{"compound": "Ag2PdO2 (silver palladium oxide)", "space_group": "C2/m, No. 12", "method": "r2SCAN meta-GGA", "average Bader volume of Ag [Å³]": 16.6, "average Bader volume of Pd [Å³]": 13.3, "average Bader volume of O [Å³]": 10.6}
{"compound": "Ti-Fe-Ru-Ga compound TiFeRuGa", "space_group": "I-4m2, No. 119", "method": "r2SCAN meta-GGA", "average Bader volume of Ti [Å³]": 9.3, "average Bader volume of Fe [Å³]": 13.1, "average Bader volume of Ru [Å³]": 18.4, "average Bader volume of Ga [Å³]": 12.7}
{"compound": "GdReH9 (gadolinium rhenium hydride)", "space_group": "P63/mmc, No. 194", "method": "r2SCAN meta-GGA", "average Bader volume of Gd [Å³]": 16.8, "average Bader volume of Re [Å³]": 13.4, "average Bader volume of H [Å³]": 6.2}
{"compound": "rhombohedral CsGeI3", "method": "r2SCAN+rVV10", "average Bader volume of Cs [Å³]": 42.7, "average Bader volume of Ge [Å³]": 19.4, "average Bader volume of I [Å³]": 49.3}
{"compound": "K2CuC2O6", "space_group": "Fdd2, No. 43", "method": "r2SCAN+U", "average Bader volume of K [Å³]": 19.7, "average Bader volume of Cu [Å³]": 12.3, "average Bader volume of C [Å³]": 3.0, "average Bader volume of O [Å³]": 15.7}
{"compound": "NbVRh2", "space_group": "P4/mmm", "method": "r2SCAN meta-GGA", "average Bader volume of Nb [Å³]": 13.9, "average Bader volume of V [Å³]": 9.4, "average Bader volume of Rh [Å³]": 17.5}
{"compound": "CrFe4LaSr4O15", "space_group": "Cm, No. 8", "method": "r2SCAN+U", "average Bader volume of Sr [Å³]": 15.4, "average Bader volume of La [Å³]": 17.2, "average Bader volume of Fe [Å³]": 6.9, "average Bader volume of Cr [Å³]": 6.4, "average Bader volume of O [Å³]": 12.0}
{"compound": "NH4HPO3F", "space_group": "P-1, No. 2", "method": "r2SCAN+rVV10", "average Bader volume of N [Å³]": 14.9, "average Bader volume of H [Å³]": 2.2, "average Bader volume of P [Å³]": 2.9, "average Bader volume of O [Å³]": 17.0, "average Bader volume of F [Å³]": 15.1}
{"compound": "Ba3Fe2RhO9 (barium iron rhodium oxide)", "space_group": "P63mc, No. 186", "method": "r2SCAN+U", "average Bader volume of Ba [Å³]": 21.5, "average Bader volume of Fe [Å³]": 7.5, "average Bader volume of Rh [Å³]": 9.5, "average Bader volume of O [Å³]": 12.4}
{"compound": "C17H16N2O4S", "space_group": "P-1, No. 2", "method": "r2SCAN+rVV10", "average Bader volume of C [Å³]": 9.0, "average Bader volume of H [Å³]": 6.2, "average Bader volume of O [Å³]": 15.9, "average Bader volume of N [Å³]": 14.0, "average Bader volume of S [Å³]": 23.1}
{"compound": "ordered Hf0.5Zr0.5Pd", "space_group": "Amm2, No. 38", "method": "r2SCAN meta-GGA", "average Bader volume of Hf [Å³]": 14.6, "average Bader volume of Zr [Å³]": 14.3, "average Bader volume of Pd [Å³]": 23.0}
{"compound": "Li2CeSe3 (lithium cerium selenide)", "space_group": "C2/m, No. 12", "method": "r2SCAN meta-GGA", "average Bader volume of Li [Å³]": 4.1, "average Bader volume of Ce [Å³]": 19.1, "average Bader volume of Se [Å³]": 37.1}
{"compound": "NiTi4P6O24", "space_group": "R-3, No. 148", "method": "r2SCAN+U", "average Bader volume of Ni [Å³]": 10.5, "average Bader volume of Ti [Å³]": 6.8, "average Bader volume of P [Å³]": 2.8, "average Bader volume of O [Å³]": 15.6}
{"compound": "BiHf4AsP2", "space_group": "P-6m2, No. 187", "method": "r2SCAN meta-GGA", "average Bader volume of Hf [Å³]": 14.2, "average Bader volume of Bi [Å³]": 31.4, "average Bader volume of As [Å³]": 25.7, "average Bader volume of P [Å³]": 22.9}
{"compound": "Ba2AgNpSe5 (barium silver neptunium selenide)", "space_group": "Cmc21, No. 36", "method": "r2SCAN+rVV10", "average Bader volume of Ag [Å³]": 21.7, "average Bader volume of Ba [Å³]": 27.0, "average Bader volume of Np [Å³]": 20.0, "average Bader volume of Se [Å³]": 33.1}
{"compound": "CoF2·2H2O", "space_group": "P-1", "method": "r2SCAN+U+rVV10", "average Bader volume of Co [Å³]": 9.1, "average Bader volume of O [Å³]": 15.4, "average Bader volume of H [Å³]": 1.6, "average Bader volume of F [Å³]": 13.4}